Calculated properties

According to r²SCAN+rVV10, the reaction Ru(tmm)(CO)3 → Ru(tmm)(CO)2* + CO (Ru(tmm)(CO)3 = tricarbonyl(trimethylenemethane)ruthenium) at a full inhibitor layer of (tert-butyl)(dimethylamino)dimethylsilane (bound by SiMe2(tBu)(NMe2) + H* → SiC6H15* + C2H7N; 2.1 per nm²), less one molecule per cell, on amorphous SiO2 with 4.1 OH/nm² (cell footprint 1.45 nm²) (remark: one patch of a glass that a learned potential made; the slab has a lower form) has a partial charge of the reacting O atom at the transition state from Bader analysis of -1.47 e, a partial charge of the reacting Ru atom at the transition state from Bader analysis of 0.86 e and a partial charge of the reacting C atom at the transition state from Bader analysis of 1.15 e.